{"compound": "BeP2O5F2", "space_group": "Pbcm", "method": "r²SCAN+rVV10", "E_f [eV atom⁻¹]": -2.6}
{"compound": "K6MgSi8", "space_group": "Pa-3", "method": "r²SCAN", "E_f [eV atom⁻¹]": -0.1}
{"compound": "AgNiF4", "space_group": "P2/m", "method": "r²SCAN+U", "E_f [eV atom⁻¹]": -1.8}
{"compound": "NiCoMnF6", "space_group": "P42nm", "method": "r²SCAN+U", "E_f [eV atom⁻¹]": -2.5}
{"compound": "CsTa3S6", "space_group": "P-62m", "method": "r²SCAN+rVV10", "E_f [eV atom⁻¹]": -1.4}
{"compound": "AgAuIn2Te4", "space_group": "P-42m", "method": "r²SCAN+rVV10", "E_f [eV atom⁻¹]": -0.3}
{"compound": "Y2Pt2Sn", "space_group": "P4/mbm", "method": "r²SCAN", "E_f [eV atom⁻¹]": -1.2}
{"compound": "vanadium nitride", "space_group": "P63/mmc", "method": "r²SCAN", "E_f [eV atom⁻¹]": -1.2, "lab value": "VN (Fm-3m): formation enthalpy -217.1 kJ/mol, or -1.125 eV/atom (298.15 K)"}
{"compound": "ordered Hg0.5Zn0.5O", "space_group": "I-4m2", "method": "r²SCAN", "E_f [eV atom⁻¹]": -0.9}
{"compound": "SrPtO3", "space_group": "P63/mmc", "method": "HSE", "E_f [eV atom⁻¹]": -1.5}
{"compound": "UNiGa3", "space_group": "I4mm", "method": "r²SCAN", "E_f [eV atom⁻¹]": -0.4}
{"compound": "RaSr2Cl6", "space_group": "Immm", "method": "r²SCAN0", "E_f [eV atom⁻¹]": -2.9}
{"compound": "EuAcO3", "space_group": "Pnma", "method": "r²SCAN", "E_f [eV atom⁻¹]": -3.3}
{"compound": "KCu2F5", "space_group": "Cmmm", "method": "r²SCAN", "E_f [eV atom⁻¹]": -2.2}
{"compound": "calcite LuBO3", "space_group": "R-3c", "method": "r²SCAN", "E_f [eV atom⁻¹]": -3.3}
{"compound": "Ta8PdSe", "space_group": "P4/nmm", "method": "r²SCAN+rVV10", "E_f [eV atom⁻¹]": -0.2}